First-principles data

In2MoO6 (space group P42/mnm)
functional: DFT-r2SCAN
average self-force constant of In: 252 N/m
average self-force constant of Mo: 472 N/m
average self-force constant of O: 201 N/m